Calculated properties

| crystal | case | theory | remark | result |
|---|---|---|---|---|
| ZrSi2 grown by thermal ALD on Si-terminated ZrSi2(021) (indexed with c < a < b) from ZrF4 and Si2H6 in sequence | doses: 10 Pa for 2 s then 100 Pa for 10 s, with 5 s purges | a mean-field microkinetic model on optB88-vdW//rev-vdW-DF2 (worse than guessing on published processes) | this model missed its lab check; some by-products' volatility is assumed; self-limited growth | net Si loading per cycle at T = 400 °C 4.3 atoms/nm²; net Zr loading per cycle at T = 400 °C 2.2 atoms/nm² |
| thermal ALD of Ti5Si3 on Si/Ti-terminated Ti5Si3(0001) with the dosing sequence Ti(N(CH3)2)4 → SiH4 → H2 | doses: 10 Pa for 2 s then 100 Pa for 10 s then 100 Pa for 10 s, with 5 s purges | a mean-field microkinetic model on optB88-vdW//rev-vdW-DF2 (worse than guessing on published processes) | this model missed its lab check; the model has no sink for the precursor's carbon, so any that stays limits growth; no growth of Ti5Si3, with solid SiC favoured; that may be false, as this functional puts deposition too far uphill | net Si loading per cycle at T = 300 °C 0.00 atoms/nm²; net Ti loading per cycle at T = 300 °C 0.00 atoms/nm²; net Si loading per cycle at T = 400 °C 0.00 atoms/nm²; net Ti loading per cycle at T = 400 °C 0.00 atoms/nm² |